DFT results

With vdW-DF2, we obtain for a neutral Cu-on-Rh antisite (site 1 of 3) in Rh3Ni3Cu2Al8 [P4/mmm] (32-atom cell) an average DOS within approximately ±0.4 eV of the Fermi level of 0.346 states/eV per atom.
Calculations on a Cd-for-Ir substitution (Cd_Ir) (site 2 of 2) in TaIr [Pmma, no. 51] (site fraction 1/12) with vdW-DF-cx yield an average DOS within approximately ±0.4 eV of the Fermi level of 0.766 states/eV per atom.
With HSEsol, we obtain for a Ga-for-Zn substitution (Ga_Zn) (next to 6 Ag and 2 Au) in AuAg5Zn6 [Cmmm, no. 65] (site fraction 1/18) an average DOS within approximately ±0.4 eV of the Fermi level of 0.208 states/eV per atom.
Calculations on Hf4Zn5GaAl6 [Fmmm, no. 69] (middle dopant pair) with r²SCAN (remark: doubtful: the average over energy may be far from the value at the Fermi level itself, and can even change the other way) yield an average DOS within approximately ±0.4 eV of the Fermi level of 0.257 states/eV per atom.
Calculations on a Ta-for-Nb substitution (Ta_Nb) (site 2 of 3) in Nb5SnGe2 [Fmmm, no. 69] (site fraction 1/20) with r²SCAN yield an average DOS within approximately ±0.4 eV of the Fermi level of 0.418 states/eV per atom.
With r²SCAN, we obtain for a P-for-N substitution (P_N) (next to 1 Ti and 5 Zr) in Zr3TiN4 [P-1, no. 2] (site fraction 1/16) an average DOS within approximately ±0.4 eV of the Fermi level of 0.383 states/eV per atom.
Calculations on a neutral O vacancy in Zr5Ge3O [P63/mcm] (36-atom cell) with PBEsol yield an average DOS within approximately ±0.4 eV of the Fermi level of 0.452 states/eV per atom.
Calculations on Rh2NiAl3 [P4/mmm] with LDA yield an average DOS within approximately ±0.4 eV of the Fermi level of 0.377 states/eV per atom.
With v2-sregTM, we obtain for Nb substituting for Zr in Hf3ZrC2S2 [P3m1] (1 in 4) an average DOS within approximately ±0.4 eV of the Fermi level of 0.254 states/eV per atom.
Calculations on a Zn-for-Be substitution (Zn_Be) (11-fold site) in Be4B (tetraberyllium boride) [P4/nmm, no. 129] (Zn doping level: 6.25%) with r²SCAN yield an average DOS within approximately ±0.4 eV of the Fermi level of 0.094 states/eV per atom.
Calculations on Ir3PtCu4 [C2/m, no. 12] with rVV10 yield an average DOS within approximately ±0.4 eV of the Fermi level of 1.112 states/eV per atom.
Calculations on an Ag-for-Pd substitution (Ag_Pd) (site 1 of 2) in TiAl3-type Pd3In [I4/mmm, no. 139] (site fraction 1/24) with HISS yield an average DOS within approximately ±0.4 eV of the Fermi level of 0.238 states/eV per atom.
Calculations on a neutral missing B atom (v_B) (site 2 of 2) in Rh6B2Sn3Bi2 [P-62m, no. 189] (cell size N_atoms = 26) with PBEsol yield an average DOS within approximately ±0.4 eV of the Fermi level of 0.418 states/eV per atom.
Calculations on a Te-for-Se substitution (Te_Se) (next to 1 Au and 3 Ni) in AuNi5Se8 [I-4m2, no. 119] (site fraction 1/16) with mTASK yield an average DOS within approximately ±0.4 eV of the Fermi level of 0.561 states/eV per atom.
With SG4, we obtain for a neutral La-on-Ba antisite defect (La_Ba) in BaLa2Se3 [P-3m1, no. 164] (cell size N_atoms = 24) an average DOS within approximately ±0.4 eV of the Fermi level of 0.515 states/eV per atom.
With r²SCAN, we obtain for a neutral V-on-Pt antisite (site 5 of 5) in TaVPt14 [P4/mmm] (32-atom cell) an average DOS within approximately ±0.4 eV of the Fermi level of 0.825 states/eV per atom, a spin polarization P close to the Fermi level of 17.88 % and a largest local magnetic moment (spin contribution) of 1.507 Bohr magnetons.
With rev-vdW-DF2, we obtain for a Ta-for-Ti substitution (Ta_Ti) in Ti2RuAu [P4/mmm, no. 123] (site fraction 1/16) an average DOS within approximately ±0.4 eV of the Fermi level of 0.860 states/eV per atom.
With MGGAC, we obtain for Y4Sb3Bi [I4/mmm, no. 139] (remark: doubtful: the average over energy may be far from the value at the Fermi level itself, and can even change the other way) an average DOS within approximately ±0.4 eV of the Fermi level of 0.097 states/eV per atom.
Calculations on a neutral missing W atom (v_W) (14-fold site) in WMo [R3, no. 146] (cell size N_atoms = 32) with r²SCAN yield an average DOS within approximately ±0.4 eV of the Fermi level of 0.565 states/eV per atom.
With SG4, we obtain for BaCuAs [P6_3/mmc, no. 194] an average DOS within approximately ±0.4 eV of the Fermi level of 0.183 states/eV per atom.
With HSE06, we obtain for a Ga-for-Al substitution (Ga_Al) in CaZn4Al2 [I4/mmm, no. 139] (site fraction 1/8) an average DOS within approximately ±0.4 eV of the Fermi level of 0.347 states/eV per atom.
Calculations on La6AuAg [C2/m, no. 12] with mBEEF yield an average DOS within approximately ±0.4 eV of the Fermi level of 1.219 states/eV per atom.
Calculations on a neutral Cu-on-Al antisite defect (Cu_Al) in HfCuGaAl [Pmmm, no. 47] (cell size N_atoms = 32) with PBEsol yield an average DOS within approximately ±0.4 eV of the Fermi level of 0.395 states/eV per atom.
With PBEsol, we obtain for Sc12Ir2TeSe3 [P-6] an average DOS within approximately ±0.4 eV of the Fermi level of 1.028 states/eV per atom and an enthalpy of mixing ΔH_mix from the P-62m end members Sc6IrTe2 and Sc6IrSe2 of 5.788 meV atom⁻¹.
With PBEsol, we obtain for a neutral missing Au atom (v_Au) (next to 6 Ba and 1 Pt) in Ba6PtAu2Zn [R3, no. 146] (cell size N_atoms = 30) an average DOS within approximately ±0.4 eV of the Fermi level of 0.843 states/eV per atom.
With LDA, we obtain for a Ga-for-Si substitution (Ga_Si) (site 1 of 3) in Ti3Mo2Si3C8 [P3m1, no. 156] (Ga doping level: 11.1%) an average DOS within approximately ±0.4 eV of the Fermi level of 0.349 states/eV per atom.
With HSE06, we obtain for a neutral Ni-on-Si antisite defect (Ni_Si) (next to 5 Ni, 2 Ru and 6 Si) in RuNi3Si4 [R3, no. 146] (cell size N_atoms = 32) an average DOS within approximately ±0.4 eV of the Fermi level of 0.220 states/eV per atom.
Calculations on In3NAsSb [Imm2, no. 44] with HSEsol yield an average DOS within approximately ±0.4 eV of the Fermi level of 0.114 states/eV per atom.
With BLYP, we obtain for La3Al2Ga2 [Immm, no. 71] an average DOS within approximately ±0.4 eV of the Fermi level of 0.973 states/eV per atom.
With r2SCAN+SOC, we obtain for a W-for-Ta substitution (W_Ta) in Cr2Ta2C3 [P-1, no. 2] (site fraction 1/10) an average DOS within approximately ±0.4 eV of the Fermi level of 0.490 states/eV per atom.
Calculations on Rh4Cu3NiAl4 [Amm2, no. 38] with PBEsol yield an average DOS within approximately ±0.4 eV of the Fermi level of 0.508 states/eV per atom and an enthalpy of mixing ΔH_mix from the Fmmm end members RhCuAl and RhNiAl of 9.164 meV atom⁻¹.
Calculations on MgCe2Cu2 [P4/mbm, no. 127] with HSE06 yield an average DOS within approximately ±0.4 eV of the Fermi level of 0.696 states/eV per atom, a spin polarization P close to the Fermi level of 4.61 % and a largest local magnetic moment (spin contribution) of 1.050 Bohr magnetons.